| Compound | Symmetry | Functional | Electrons per atom (filled shells, Tl 6s) | Band centre from the valence band top (filled shells, Tl 6s) [eV] | Electrons per atom (filled shells, Tl 6p) | Electrons per atom (filled shells, Br 4p) | Band centre from the valence band top (filled shells, Br 4p) [eV] |
|---|---|---|---|---|---|---|---|
| LiTl2SrBr5 | Cmc21 | r2SCAN+rVV10 | 2.0 | -3.52 | 0.8 | 5.6 | -1.85 |